Computed values

PBEsol on HSE06 geometries gives Bi on Ge's site next to C on Ge's site in diamond-cubic Ge (Fd-3m) (at the measured lattice, charge 0, spin 1/2, about C3v symmetry, nucleus: Ge with 4 Ge at 2.45 Å, 10.5 Å from the atom with the most spin, mean of 3 alike) (remark: the isotropic part lacks core polarization) an isotropic ⁷³Ge hyperfine coupling a of -9.05 MHz and an axial ⁷³Ge hyperfine coupling b (A∥ = a + 2b) of -0.17 MHz.
r2SCAN on r2SCAN+rVV10 geometries gives a C atom (in C9H24HfN3; bonded to 3 H and N; one of 3 alike) of the adsorbed product of the step O-H* + Hf(NEtMe)4 → O-Hf(NEtMe)3* + HNEtMe on chlorinated α-Al2O3(0001) surface with 5.1 nm⁻² terminal Cl and 5.1 nm⁻² bridging OH (surface coverage 0.73 nm⁻²) (remark: the product may have lower forms) a Bader charge of C (ground state) of 0.29 e, a Bader charge of C (with the core hole, counting its charge) of -0.83 e, an adsorbate's gain of Bader electrons with the core hole (which overstates the charge transfer) of 0.17 and a range of the initial-state C 1s shifts over the like atoms (highest less lowest) of 0.27 eV.
HISS predicts that a substitutional Mg impurity at the Zn site complexed with a Zn-site vacancy in IGZO (P2/m) (cation-ordered structure, total magnetic moment 1 μB for q = -1 and 0 μB for q = -2) (remark: one charge is never the lowest (negative U); the carrier changes its orbital on the way; from an extrapolated curve; such barriers missed their lab check, and real ones can be far lower) has a classical capture barrier from the configuration-coordinate curves (hole capture at charge -2) of 0.02 eV.
ωB97X-D3(BJ) predicts that the gas-phase oxidative addition RhH(CO)3 + H2S → RhH2(SH)(CO)3 (remark: the path may end in a higher isomer of the product) has a reaction entropy at 298 K and 1 bar of -154.6 J/(mol K) and a zero-point contribution to the reaction enthalpy of 10.6 kJ/mol.
RPBE on r2SCAN+rVV10 geometries gives a shorted FeCAP made of (001)-oriented Pca21 Hf0.5Zr0.5O2 and (111)-oriented, titanium-terminated TiN electrodes (film 8 cation planes thick, ordered alloy, rock-salt TiN strained in-plane to the film, abrupt one-domain model, polarization measured against cubic fluorite, Al-for-metal substitution in the electrode's first plane at the top interface, polarization away from the top interface) (remark: the same calculation in HSE06 missed its lab check; the film became distorted at an interface) an electron barrier (interface that the polarization points away from) of 0.71 eV, an electron barrier (interface that the polarization points toward) of 0.31 eV, a hole barrier (interface that the polarization points away from) of 3.41 eV and a hole barrier (interface that the polarization points toward) of 3.81 eV.
r2SCAN+rVV10//rev-vdW-DF2 gives OOH adsorbed on Rh(111) precovered with 3.0 PF3 per nm² (1.01 nm² cell) (remark: the same calculation in rev-vdW-DF2 missed its lab check on clean surfaces; an adsorbed state may be short-lived; the slab's lower magnetic state isn't used) a formation energy (against H2O(g) and H2(g)) of 3.15 eV.
optB88-vdW//rev-vdW-DF2 gives RhCl3 on Al/Rh-terminated RhAl(110) with 11.9 preadsorbed H atoms/nm² (in-plane cell area 1.01 nm²) (remark: the same calculation in rev-vdW-DF2 missed its lab check on clean surfaces; it may split as it lands; an adsorbed state may be short-lived) a change in adsorption energy from the clean surface (positive if weaker) of -0.01 eV.
r2SCAN gives Nb at an Pd site in a-Pd80Si20 (averaged over the different sites) (remark: this method missed its lab check; a learned potential made the glass; other atoms move most in some hops; some hops differ from the host atom's; some hops end in hardly any well; sites were chosen for an easy hop of the host's atom) an activation energy of the vacancy hop relative to Pd's own (barrier difference less binding) of 0.12 eV.
r2SCAN molecular dynamics gives a PKA on the Ga sublattice of gallium phosphide (F-43m) (PKA bonded to 4 P, 144-atom supercell, 0 K, recoil along [0.34 0.92 -1], 49° from the direction to a bonded neighbor, impact parameter 1.0 Å relative to the Ga atom 3.7 Å ahead) (remark: not checked against measurements) a threshold displacement energy (for any lasting damage) of 11.4 eV and a threshold displacement energy (for a Frenkel pair, not necessarily of the struck atom) of 11.4 eV.
PBEsol predicts that vacancy-assisted diffusion of substitutional Mn on Ag sites in silver (path: the lowest for long-range travel) has a migration barrier of 0.75 eV.
HSE06 on r2SCAN geometries predicts that an In atom (bonded to 6 O; 2.61 Å from the defect) at interstitial H (charge -1; as a hydroxyl; nearest metals Ga at 2.4 Å, Ga at 2.5 Å, In at 2.6 Å, In at 2.7 Å and Zn at 3.2 Å) in amorphous In-Ga-Zn oxide (In:Ga:Zn = 3:1:2) (remark: such values missed their lab check, which had only other elements; a learned potential made the glass; it may ionize in a larger cell; metals trap two of the electrons, and in HSE06 such forms are almost never as stable as charge +1) has a quadrupole coupling C_Q of ¹¹⁵In of -229 MHz.
r2SCAN+rVV10 predicts that a C atom (in C2H6Ga; bonded to 3 H and Ga; one of 2 alike) of the adsorbed product of the step O-H* + GaMe3 → O-GaMe2* + CH4 on (-111)-oriented monoclinic ZrO2 after surface hydroxylation (4.5 × 10¹⁴ OH/cm² in bridging sites) (surface coverage 0.75 nm⁻²) (remark: the product may have lower forms) has a shortest bond length C-H of 1.09 Å, a longest bond length C-H of 1.10 Å, a bond length C-Ga of 1.97 Å and a height above the adsorbate-free surface's top heavy atom of 1.6 Å.